compound  space group  system  method  result
La$_2$Au$_2$In  #127  197Au Mössbauer effect  DFT-r2SCAN  Au quadrupole splitting 2.82 mm/s; EFG V$_{zz}$ (Au) 26.6 ×10²¹ V/m²; η of the EFG at Au 0.03
TaIr  #11  193Ir Mössbauer effect  DFT-r2SCAN  Ir quadrupole splitting 0.87 mm/s; EFG V$_{zz}$ (Ir) 5.64 ×10²¹ V/m²; η of the EFG at Ir 0.14
MnAg$_2$Au  #119  197Au Mössbauer effect  DFT-r2SCAN  Au quadrupole splitting -0.13 mm/s; EFG V$_{zz}$ (Au) -1.18 ×10²¹ V/m²; η of the EFG at Au 0.65
VMoAu  #12  197Au Mössbauer effect  DFT-r2SCAN  Au quadrupole splitting -1.38 mm/s; EFG V$_{zz}$ (Au) -11.6 ×10²¹ V/m²; η of the EFG at Au 0.87